formula & symmetry & functional & θ$_{D}$ from the mean sound velocity [K] \\
\hline
monoclinic TiGeN$_{2}$O & Cc & DFT (PBEsol) & 437.0 \\
tetragonal HfZrGeSiO$_{8}$ & I$\bar{4}$ & MACE-MPA-0 (machine-learned potential) & 564.7 \\
cubic Cd$_{4}$TeS$_{3}$ & P$\bar{4}$3m & RPBE & 181.9 \\
CuAu-ordered Ga$_{2}$SbAs & P$\bar{4}$m2 & DFT (PBEsol) & 285.7 \\